First-principles data

| Compound | Space group | Method | DOS at EF with SOC [per eV per atom] |
|---|---|---|---|
| Mg-Ir-Sn compound MgIrSn | F-43m, cubic | r²SCAN | 0.49 |